Calculated properties

| Formula | Case | Functional | Remark | A_iso(⁸⁹Y) [MHz] | Anisotropic ⁸⁹Y hyperfine parameter b (A∥ = a + 2b) [MHz] |
|---|---|---|---|---|---|
| cubic Y2O3 | iron atom occupying an yttrium lattice site, charge +1, spin 2, on the Y site with 6 O at a mean 2.28 Å, about Ci symmetry, nucleus: Y with 6 O at 2.25 to 2.43 Å, 3.48 Å from the atom with the most spin, mean of 2 alike | r2SCAN on HSE06 geometries | hardly checked against measurements for such a metal; the isotropic part lacks core polarization | -1.14 | -0.19 |